Calculated properties

rev-vdW-DF2 run on step in which adsorbed Al(CH3)2BrCl and adsorbed TiBr3 react to give adsorbed Ti(CH3)Br3 and adsorbed Al(CH3)BrCl on Al-terminated Al3Ti(110) (remark: this method missed its lab check; the program warned about an electronic state; the saddle is only one stage's, and another may be higher; DFT didn't follow the whole path) finished: activation barrier from the separately adsorbed reactants = 0.88 eV